{"formula": "TiSi₂", "sg": "Fddd", "case": "self-supporting film (orientation (111), thickness 0.87 nm), a the shortest and c the longest lattice parameter, 14-atomic-layer film, Si-terminated top and bottom by a cut 0.28 Å above the next Si layer, H coverage of 4.4 atoms/nm² as an ordered layer on the top face, temperature 300 K, transport direction [1-10]", "xc": "DFT-r2SCAN", "remark": "not checked against measurements; for the clean film: partly reconstructed from the ideal cut", "ballistic conductance normalised by that of the bare film for the same transport direction": 0.725}
{"formula": "Co", "sg": "P63/mmc", "case": "free-standing 1.19 nm thick (0001) film, 6 atomic layers, with 9.6 O atoms/nm² adsorbed in an ordered layer on the top face, 300 K, current along [1-100]", "xc": "RPBE on rescaled PBEsol geometries", "remark": "not checked against measurements; for the clean film: a lower magnetic state may have been missed", "ballistic conductance normalised by that of the bare film for the same transport direction": 0.850}